First-principles data

## O_i point defect near the interface of a-HfO₂ on a-In₂O₃, 6.8 Å into the amorphous In2O3 from interface 1, bonded to 1 In + 2 O at charge +2, bonded to 4 In at charge -2
TASK results
remark: one site in one model; a metastable level in HSE06; the glass itself may hold the carrier; the defect moves or rebonds away from this site; the same calculation in HSE06 missed its lab check
transition level above valence band of amorphous In2O3 (+1/0): 0.34 eV